rev-vdW-DF2 predicts that gaseous Mo(C2HF2N)(CO)5 (C2HF2N has SMILES [C-]#[N+]C(F)F) (from the crystal with space group P-1, 2 formula units per primitive cell, hypothetical packing copied from the Cr analogue) has a permanent dipole moment of 2.15 D and a mean distance between bonded molybdenum and carbon atoms of 2.057 Å. PBE0-D3(BJ) predicts that gaseous GeCl3(dmp) (dmp: 3-dimethylaminopropyl) has a dipole moment μ of 5.05 D, a highest occupied molecular orbital (HOMO) energy of -7.07 eV, a computed HOMO-LUMO energy gap of 5.91 eV, a zero-point energy (ZPE) of 455.5 kJ mol⁻¹, a standard molar entropy S°_m(298 K) of 490 J/(mol K) and a wavenumber of the strongest IR-active mode in the harmonic approximation of 2976 cm-1. scalar-relativistic r²SCAN gives a free pair of neutral silicon and calcium atoms (lowest state found, positive when the dipole vector (− to +) points toward Ca) a dipole at 1.6 Å internuclear separation of 6.74 D, a dipole at 1.8 Å internuclear separation of 7.35 D, a dipole at 2 Å internuclear separation of 5.20 D, a dipole at 2.2 Å internuclear separation of 2.67 D and a dipole at 2.4 Å internuclear separation of 3.28 D. ωB97M-V without VV10//ωB97X-D3(BJ) gives gaseous AlCl2(SH) (name: dichloro(sulfanyl)aluminium) a permanent dipole moment of 0.98 D.